Simulation summary

When S4SnZn2 (I-42m) is calculated with r2SCAN+rVV10, the magnetic moment per atom is 0.00 μ_B/atom.
When As2Ba2O8Sr (R-3m) is calculated with AFQMC on cohesion (against r2SCAN), the ΔE_coh (AFQMC − DFT) is 0.01 eV atom⁻¹.